| Formula | Space group | Case | Method | Remark | Result |
|---|---|---|---|---|---|
| aluminium arsenide | No. 216 | H interstitial at the As-core 90° Shockley partial dislocation, Burgers vector 1/6⟨112⟩, line along ⟨110⟩, glide plane (111), core structure: glide set, with the double-period reconstruction, one defect per 16.1 Å of line | HSE06 on r2SCAN geometries | the same calculation in r2SCAN missed its lab check in Si; includes the potential of a charged line, which depends on the cell | E_b to the dislocation (q = -1, E_b > 0 attractive) 1.28 eV; E_b to the dislocation (q = +1, E_b > 0 attractive) 0.04 eV |
| ordered Hf0.5Zr0.5O2 | No. 7 | lanthanum substituting for zirconium adjacent to tungsten substituting for hafnium (La_Zr–W_Hf), polar orthorhombic phase, Hf and Zr in alternate (001) planes, charge 0, spin 1/2, about C1 symmetry, nucleus: Zr with 7 O at 2.03 to 2.26 Å, 3.48 Å from the atom with the most spin | HSE06 | hardly checked against measurements for such a metal; the isotropic part is numerically unsure by about 3 MHz; the isotropic part lacks core polarization | isotropic component of the ⁹¹Zr hyperfine tensor -8.91 MHz |
| Si-terminated IrSi(011) (axes b < a < c) with 15.3 Si per nm² preadsorbed plus adsorbed atomic O | - | lateral cell area: 1.57 nm² | RPBE//rev-vdW-DF2 | the same calculation in rev-vdW-DF2 missed its lab check on clean surfaces; the layer is metastable | formation energy referenced to gas-phase H2O and H2 -1.12 eV; ΔΔE_ads vs. clean surface (positive = weaker binding) -1.59 eV |
| fluorinated wurtzite ZnO(10-10), with 11.9 F per nm² | - | ligand transfer F* + SnCl2 → Cl* + SnFCl, which hands Cl to a top Zn atom (originally bonded to 4 F and 1 O), 1.34 nm² cell | r2SCAN+rVV10 | this method missed its lab check on barriers; a higher saddle may lie on the way; a lower path may exist; a more strongly bound state lies off this path; no saddle was found; the surface is metastable, as it has a lower form | effective barrier including desorption, defined as the largest rise from any state to a later state 1.60 eV |